Calculated properties

- ordered Sc0.5In0.25Al0.25N (space group R3m, No. 160), +1% biaxial strain in the (0001) plane: GGA-PBEsol strain perpendicular to the (0001) plane -0.454 %
- Mo5 N7 W2 (space group P-6m2, No. 187), -0.75% biaxial strain in the (0001) plane: GGA-PBE strain perpendicular to the (0001) plane 0.506 %
- Al4 Ni1 Pt3 (space group R3, No. 146), +2.4% biaxial strain in the (0001) plane: GGA-PBEsol strain perpendicular to the (0001) plane -2.064 %
- delta-gallium(II) selenide (space group P63mc, No. 186), -2.4% biaxial strain in the (0001) plane: PBE+D3(BJ) strain perpendicular to the (0001) plane 1.312 %
- ordered Mg2Si0.5Ge0.5 (space group R-3m, No. 166), -0.8% biaxial strain in the (0001) plane: GGA-PBE strain perpendicular to the (0001) plane 0.340 %
- C2 Cr1 Ti1 (space group R-3m, No. 166), +1.5% biaxial strain in the (0001) plane: GGA-PBEsol strain perpendicular to the (0001) plane -0.934 %
- calcium zirconium oxide (CaZrO3) (space group P3m1, No. 156), +2% biaxial strain in the (0001) plane: DFT-LDA strain perpendicular to the (0001) plane -2.337 %
- w-boron nitride (space group P63mc, No. 186), +0.75% biaxial strain in the (0001) plane: GGA-PBE strain perpendicular to the (0001) plane -0.080 %
- Cu1 Pt1 Sn2 (space group P-3m1, No. 164), +1.6% biaxial strain in the (0001) plane: GGA-PBEsol strain perpendicular to the (0001) plane -1.205 %
- tungsten disulphide (WS2) (space group P63/mmc, No. 194), +3% biaxial strain in the (0001) plane: PBE+D3(BJ) strain perpendicular to the (0001) plane -0.924 %
- antimony tritelluride (Sb2Te3) (space group R-3m, No. 166), -0.5% biaxial strain in the (0001) plane: PBE+D3(BJ) strain perpendicular to the (0001) plane 0.548 %
- VReS2Te2 (space group P-6m2), +2% biaxial strain in the (0001) plane: PBE+D3(BJ) strain perpendicular to the (0001) plane -1.067 %